{"formula": "monoclinic As2Se3", "sg": "P21/c", "case": "Be on As's site, on the 4e site with 3 Se neighbours at a mean 2.42 Å", "xc": "r²SCAN+rVV10", "dNN(Be–Se) at q = +1 [angstrom]": 2.17, "off-centre displacement of the Be atom at charge +1 [angstrom]": 1.42, "dNN(Be–Se) at q = 0 [angstrom]": 2.18, "off-centre displacement of the Be atom at charge 0 [angstrom]": 0.62, "dNN(Be–Se) at q = -1 [angstrom]": 2.14, "off-centre displacement of the Be atom at charge -1 [angstrom]": 1.04}
{"formula": "In on Ir's site in amorphous Ir45Ta55", "case": "mean over sites", "xc": "RPBE on r²SCAN geometries", "remark": "not checked against measurements; a learned potential made the glass; only 2 sites gave a value; sites were chosen for an easy hop of the host's atom", "binding energy with an adjacent iridium vacancy, positive when binding is favorable [eV]": -0.01}
{"formula": "combined attack by H₃PO₄(aq) and H₃O⁺(aq) on the SiON model cluster Si(OSiH₃)₃-NHSiH₃ with rupture of the Si–N bond", "case": "reactants plus 3 explicit H2O, preformed etchant complex conc. 1 M, associative mechanism", "xc": "r²SCAN-D4/SMD//B3LYP-D4", "remark": "this method missed its lab check; ωB97M-V's Si-N barriers are far below those from measured etch rates", "Gibbs free energy barrier at 25 °C (largest rise from the reactants or any preceding minimum) [kJ/mol]": 46.3, "common logarithm of the transition-state theory (TST) rate per bond per second with 1 molar pre-associated etchant at 25 °C": 4.7}
{"formula": "baddeleyite-type hafnia", "case": "hydrogen–yttrium defect pair (Hᵢ–Y(Hf)), ground-state structure at each charge state q", "xc": "DD-r²SCAN", "remark": "not checked against measurements", "relaxation volume in charge state 0 [Å^3]": 6.8, "dE_f/dε for biaxial strain in the (001) plane, tension positive, q = 0 [meV/%]": -174, "strain derivative of the defect formation energy under uniaxial tension along [100], charge state 0 [meV/%]": -49}
{"formula": "hydroxylated bixbyite In₂O₃(111) surface with 3.4 bridging OH groups per nm²", "case": "F atom (in F5W; bonded to W; F-W 1.84 Å; one of 2 alike) of the adsorbed product of the step O-H* + WF6 → O-WF5* + HF, 0.56 nm⁻² coverage", "xc": "r²SCAN ΔSCF on r²SCAN+rVV10 geometries", "remark": "not checked against measurements; the product may have lower forms", "initial-state component of the F 1s binding energy shift with respect to F bound to W in gaseous WF₆ [eV]": -1.43}
{"formula": "monoclinic gallium(III) oxide", "case": "potassium-for-gallium substitution (K(Ga)), charge +1, spin 3/2, on the Ga site with 4 O at a mean 1.84 Å, about C1 symmetry, nucleus: Ga with 6 O at 1.93 to 2.09 Å, 1.98 Å from the atom with the most spin", "xc": "DD-PBE0 on HSE06 geometries", "remark": "a lower, rearranged state exists", "⁶⁹Ga quadrupole coupling constant [MHz]": 12.4, "local spin population from Voronoi analysis [electrons]": -0.008}
{"formula": "aqueous oxidation of the Si-H bond of Si(SiH3)(NH2)(OH)-H (a cluster model of silicon with nitrogen) by HO2⁻", "case": "microsolvated by 3 additional H2O, c(etchant) = 1 mol/L, oxidation in multiple steps", "xc": "LC-ωPBE-D3(BJ)/SMD//B3LYP-D4", "remark": "this method missed its lab check; probably overstates the barrier, as another protonated group would leave first; B3LYP-D4 and ωB97M-V disagree, so the saddle may be misplaced", "base-10 logarithm of the per-bond Eyring rate in s⁻¹ at 25 °C and an etchant concentration of 1 mol L⁻¹": -1.1}
{"formula": "ordered Hf₀.₅Zr₀.₅O₂", "sg": "Pc, #7", "case": "sulfur-for-oxygen substitution (S(O)), polar orthorhombic phase, Hf and Zr in alternate (001) planes, charge +1, spin 1/2, on the O site with 2 Hf and 1 Zr at a mean 2.11 Å, about C1 symmetry, nucleus: O with 2 Hf at 2.05 to 2.26 Å and 1 Zr at 2.17 Å, 2.74 Å from the atom with the most spin", "xc": "r²SCAN on HSE06 geometries", "remark": "this charge is never the stable one; in a test radical the isotropic part was over 25% off the all-electron value", "isotropic part of the ¹⁷O hyperfine tensor [MHz]": -32.8, "axial component of the ¹⁷O hyperfine tensor, (A∥ − A_iso)/2 [MHz]": -18.8}
{"formula": "gas-phase oxidative-addition pathway from Ir(CH₂CHCH₂)(CO)₂ + SiH₄ to IrH(CH₂CHCH₂)(SiH₃)(CO)₂", "xc": "transition-state theory with Eckart tunneling on ωB97M-V//ωB97X-D3(BJ)", "remark": "this method missed its lab check on rates; overstated, as the saddle lies below the reactants; may be far slower at low pressure", "log10 of the ratio of reaction rate to collision rate at 100 °C in the high-pressure limit": -3.7, "log10 of the ratio of reaction rate to collision rate at 200 °C in the high-pressure limit": -3.7, "log10 of the ratio of reaction rate to collision rate at 300 °C in the high-pressure limit": -3.6, "log10 of the ratio of reaction rate to collision rate at 400 °C in the high-pressure limit": -3.6}
{"formula": "amorphous In-Ga-Zn-O (In:Ga:Zn = 3:1:1)", "case": "Zn atom (bonded to 4 O; 2.34 Å from the defect) at interstitial H (charge -1; as a hydroxyl; nearest metals In at 2.3 Å, Zn at 2.3 Å, Zn at 2.6 Å, In at 2.7 Å and In at 2.8 Å)", "xc": "HSE06 on r²SCAN geometries", "remark": "such values missed their lab check; a learned potential made the glass; it may ionize in a larger cell; metals trap two of the electrons, and in HSE06 such forms are almost never as stable as charge +1", "C_Q(⁶⁷Zn) [MHz]": -15.6}
{"formula": "gaseous Fe(C5H6ClO2)3 (C5H6ClO2 has SMILES CC(=O)C(Cl)=C(C)[O-])", "case": "from the crystal with space group C2/c, 2 formula units per primitive cell", "xc": "r²SCAN on an unrelaxed geometry taken from a crystal", "relative energy of the S = 3/2 state with respect to the S = 5/2 state [kJ/mol]": 86, "relative energy of the S = 1/2 state with respect to the S = 5/2 state [kJ/mol]": 86}
{"formula": "bare zinc-blende ZnS(110)", "case": "N atom (bonded to 2 H and C, and to Zn of the surface; donating an H bond to S) of intact adsorbed aniline, 0.82 nm⁻² coverage", "xc": "r²SCAN ΔSCF on r²SCAN+rVV10 geometries", "remark": "its lab check passed, but had no case like this", "N 1s binding energy (referenced to the vacuum level of the adsorbate-free surface, calibrated to one measured line) [eV]": 405.64}
{"formula": "amorphous In-Ga oxide (In:Ga = 1:1)", "case": "O atom (bonded to 2 In and 2 Ga; 2.97 Å from the defect) at interstitial H (charge +1; as a hydroxyl; nearest metals Ga at 2.4 Å, Ga at 2.5 Å, In at 2.6 Å, In at 2.6 Å and In at 2.7 Å)", "xc": "r²SCAN", "remark": "not checked against measurements; a learned potential made the glass; without the cell's charged background, about 0.2 eV higher per unit of positive charge; with the core hole its sign may differ", "initial-state ΔBE(O 1s) vs. the O mean in the defect-free film [eV]": -0.13, "O 1s BE shift (initial state only, same atom, defective minus pristine) [eV]": -0.04}
{"formula": "gaseous Mo(SiH3)F5", "case": "name: pentafluoro(silyl)molybdenum", "xc": "binary-encounter-Bethe (BEB) theory on G0W0 levels//ωB97X-D3(BJ)", "remark": "not checked against measurements", "electron-impact total ionization cross section (TICS) at 12 eV [Å²]": 0.0971, "electron-impact total ionization cross section (TICS) at 15 eV [Å²]": 0.561, "electron-impact total ionization cross section (TICS) at 20 eV [Å²]": 3.05, "electron-impact total ionization cross section (TICS) at 30 eV [Å²]": 7.63, "electron-impact total ionization cross section (TICS) at 50 eV [Å²]": 12.0, "electron-impact total ionization cross section (TICS) at 70 eV [Å²]": 13.6}
{"formula": "CHCHCHCH(ads) on Ni₂Al₃(101̄1) with Al termination", "xc": "r²SCAN+rVV10//rev-vdW-DF2", "remark": "the same calculation in rev-vdW-DF2 missed its lab check", "formation energy referenced to gas-phase CH₄ and H₂ [eV]": 4.34}
{"formula": "freestanding (101)-oriented ZrO₂ thin film 8 cation layers thick, cut from the ferroelectric orthorhombic Pca2_1 phase", "case": "P ∥ c, 4 H₂O(ads) per face and 1 H⁺ transferred (+ face → − face) per 37 Å² cell", "xc": "one-shot HSE06 on r²SCAN+rVV10 orbitals and geometries", "remark": "not checked against measurements", "formation energy relative to monoclinic P21/c bulk and gas-phase H₂O at 0 K [meV per cation]": -24.7}